{"formula": "Sr2CoIrO6", "sg": "P-1", "xc": "r²SCAN+U", "largest atomic moment [μB]": 2.63, "magnetisation [T]": 0.00}
{"formula": "RbMn2AsPo", "sg": "#129", "xc": "r²SCAN", "largest atomic moment [μB]": 4.18, "magnetisation [T]": 0.00, "size of the spin polarisation at Fermi level [%]": 0.0, "lead of parallel spins over the best other order [meV per magnetic atom]": -195}
{"formula": "K2NaMoF6", "sg": "#225", "xc": "PBE", "largest atomic moment [μB]": 1.68, "magnetisation [T]": 0.00, "lead of parallel spins over the best other order [meV per magnetic atom]": -1}
{"formula": "KMn2AsTe", "sg": "#107", "xc": "r²SCAN+rVV10", "largest atomic moment [μB]": 4.02, "magnetisation [T]": 0.00, "lead of parallel spins over the best other order [meV per magnetic atom]": -402}
{"formula": "Al3CrO6", "sg": "#146", "xc": "r²SCANh", "largest atomic moment [μB]": 2.42, "magnetisation [T]": 0.00, "lead of parallel spins over the best other order [meV per magnetic atom]": -2}
{"formula": "RbRuBrF5", "sg": "#11", "xc": "r²SCAN+rVV10", "largest atomic moment [μB]": 1.49, "magnetisation [T]": 0.00, "lead of parallel spins over the best other order [meV per magnetic atom]": -40.7}
{"formula": "SrCrF4", "sg": "#140", "xc": "HSE06", "largest atomic moment [μB]": 3.08, "magnetisation [T]": 0.52, "lead of parallel spins over the best other order [meV per magnetic atom]": 0.0}
{"formula": "Sn2TcO6", "sg": "#136", "xc": "r²SCAN", "largest atomic moment [μB]": 1.75, "magnetisation [T]": 0.00, "lead of parallel spins over the best other order [meV per magnetic atom]": -11}
{"formula": "Gd2NBr2", "sg": "#166", "xc": "r²SCAN+rVV10", "largest atomic moment [μB]": 7.05, "magnetisation [T]": 1.52, "size of the spin polarisation at Fermi level [%]": 82, "lead of parallel spins over the best other order [meV per magnetic atom]": 0.1}
{"formula": "SrCaFe2O6", "sg": "#155", "xc": "r²SCAN+U", "largest atomic moment [μB]": 3.48, "magnetisation [T]": 0.84, "size of the spin polarisation at Fermi level [%]": 100, "lead of parallel spins over the best other order [meV per magnetic atom]": 61}
{"formula": "Li2Cr3WO8", "sg": "Cc", "xc": "r²SCAN+U", "remark": "the magnetic order is undecided", "largest atomic moment [μB]": 2.41, "magnetisation [T]": 0.33, "lead of parallel spins over the best other order [meV per magnetic atom]": -17}
{"formula": "Mn2FeGaO6", "sg": "#146", "xc": "r²SCAN+U", "largest atomic moment [μB]": 4.09, "magnetisation [T]": 0.00, "lead of parallel spins over the best other order [meV per magnetic atom]": -32}